- wurtzite AlSb, -2.25% uniaxial strain along [0001]: HSE06@PBE calculated band gap 1.36 eV; vs lab value: unstrained AlSb (zincblende, F-43m): band gap 1.6 eV (0 K)
- Ni2GeSi [Pmm2], -1.5% uniaxial strain along [100]: DFT-PBEsol longest distance from Ge to its first shell of neighbours 2.778 Å, mean transverse strain 0.562 %
- CuCs2SbF6 [P4/mmm], at 10 GPa: PBE+D3(BJ) volume 16.1 Å³/atom
- MoZrN2 [P-6m2], -1% biaxial strain in the (0001) plane: DFT-PBEsol strain normal to the (0001) plane 1.091 %
- Al3InO6 [R3], +1.6% biaxial strain in the (0001) plane: DFT-PBEsol strain normal to the (0001) plane -0.994 %
- La2TiCoO6 [Fm-3m]: DFT-PBEsol net magnetic moment 0.10 μB/atom
- WCr6Ca4O16 [C2]: PBE+U net magnetic moment 0.00 μB/atom
- Zr2WMoN4 [Cm], +1% biaxial strain in the (001) plane: PET-OMAD-S (machine-learned potential) volume 11.1 Å³/atom
- CaCdAsI [Pmm2]: DFT-PBEsol calculated smallest direct gap 1.381 eV
- BiThSe [P4/nmm]: DFT-PBEsol calculated band gap 0.00 eV
- SnMn3Rb2F12 [R-3m]: DFT-r2SCAN net magnetic moment 0.28 μB/atom
- Al2TiBiO6 [R3]: PET-OMat-S (machine-learned potential) lowest optical phonon at the zone centre (negative if imaginary) 123.5 cm⁻¹
- SnC2Si9 [P3]: DFT-PBE mean electron effective mass 0.30 m_e
- Al4PAs2Sb [Pm]: LAK hole mass (harmonic mean over directions) 0.369 m_e
- AlScN2 [P3m1]: DFT-PBE mean electron effective mass 1.10 m_e
- MoTeSe [R3m], +3% biaxial strain in the (0001) plane: DFT-HSE06 calculated smallest direct gap 1.610 eV